DFT results

AgCdInS3 (Cm), Mn on In's site, in the growth that favours it most / r2SCAN+rVV10 with HSE06 band edges / E_form at the VBM (q = 0): 0.68 eV / E_form at the VBM (q = -1): 1.07 eV
hexagonal AuHfZn (P-62m) / r²SCAN / principal EFG component V_zz at the Hf site: 8.27 ×10²¹ V/m² / asymmetry parameter of the electric field gradient at Hf: 0.39 / Hf NQCC (absolute value): 674 MHz / Hf NQR frequency ν_NQR (highest line): 142 MHz
Cu3VTeS3 (R3m), electrons / HSE06 with spin–orbit coupling / max. power factor/τ (T = 300 K): 20 ×10¹⁰ W/(m K² s) / max. power factor/τ (T = 600 K): 30 ×10¹⁰ W/(m K² s) / max. power factor/τ (T = 900 K): 34 ×10¹⁰ W/(m K² s)
tetragonal F8Na3Np (I4/mmm) / HSE06 / calculated bandgap energy: 3.3 eV
monoclinic Cr2Mo3V2 (C2/m) / r2SCAN with spin–orbit coupling / μ_orb of V (spins ∥ [−0.56 0 1]): -0.020 Bohr magnetons / μ_orb of Cr (spins ∥ [−0.56 0 1]): -0.011 Bohr magnetons / orbital magnetic moment of chromium with spins along the b axis: -0.011 Bohr magnetons
rhombohedral Ga2HgSe2 (R-3m) / r2SCAN with spin–orbit coupling / Seebeck coefficient at zero doping and 600 K with 1/τ(E) ∝ DOS(E): -247 μV/K
Y2AuAl2 (C2/m), 197Au Mössbauer spectrum / r²SCAN / Au quadrupole splitting: 1.93 mm/s / principal EFG component V_zz at the Au site: 18.2 ×10²¹ V/m² / asymmetry parameter of the electric field gradient at Au: 0.10
monoclinic N2O3Ti3 (Cm) / r2SCAN with spin–orbit coupling / undoped electrical conductivity over relaxation time at 900 K: 6.3e-05 ×10¹⁸ per Ω m s
orthorhombic Ir3Mg2Ta (Cmmm) / r²SCAN / asymmetry parameter of the electric field gradient at Ta: 0.07
rhombohedral BaIrLa (R-3m) / r2SCAN+rVV10 / principal EFG component V_zz at the Ir site: -4.88 ×10²¹ V/m² / asymmetry parameter of the electric field gradient at Ir: 0.00 / Ir NQCC (absolute value): 96.3 MHz / Ir NQR frequency ν_NQR (highest line): 48.1 MHz
monoclinic Ba3BiPd (P2_1/m) / r2SCAN+rVV10 / V/N: 42 Å^3/atom
tetragonal Ba2Lu2O5 (P4/mmm), positive charge carriers (holes) / HSE06 with spin–orbit coupling / max. power factor/τ (T = 300 K): 21 ×10¹⁰ W/(m K² s) / max. power factor/τ (T = 600 K): 57 ×10¹⁰ W/(m K² s) / max. power factor/τ (T = 900 K): 74 ×10¹⁰ W/(m K² s)
tetragonal FeRu3Ta4 (I4/mmm) / r2SCAN with spin–orbit coupling / magnetocrystalline anisotropy K: -0.19 MJ/m³ / E_MCA: -0.15 meV per magnetic atom
monoclinic AuCuNi (C2/m), Mössbauer hyperfine parameters of 197Au / r²SCAN / Au quadrupole splitting: 0.93 mm/s / principal EFG component V_zz at the Au site: 8.74 ×10²¹ V/m² / asymmetry parameter of the electric field gradient at Au: 0.12
monoclinic HfO2, niobium–oxygen defect pair (Nb_Hf–O_i) / HSE06 / E_b for E_F at midgap (isolated defects minus complex): 0.67 eV / E_b for neutral pair from neutral constituents (isolated defects minus complex): 1.20 eV
tetragonal O4SnTi (I4_1md), antimony-on-tin substitution (Sb_Sn), defect formation energy minimized over growth conditions / r2SCAN with HSE06 band edges / midgap formation energy: -1.13 eV